{"formula": "methylated amorphous SiO2 as a model for SiOCH, with 2.8 Si–CH3 nm⁻² and 1.4 OH nm⁻²", "case": "reaction O-H* + Ge2H6 → O-GeH3* + GeH4, surface cell area 1.45 nm²", "xc": "HSE06-D3(BJ)//r²SCAN+rVV10", "remark": "not checked against measurements; one patch of a glass that a learned potential made; the slab may have a lower form", "reaction energy (from the separated reactants to the adsorbed products) [eV]": -0.50, "reaction energy (from the separated reactants to the separated products) [eV]": -0.07, "desorption energy of the gaseous product [eV]": 0.43}
{"formula": "CH2CHC(O)CHCHCHC(ads) → CH2CHC(O)CHCCHC(ads) + H(ads) on the Ni(111) surface", "xc": "optB88-vdW//rev-vdW-DF2", "remark": "not checked against measurements; close to its periodic image, so may depend on the cell's size", "reaction energy (each species adsorbed separately) [eV]": 0.25}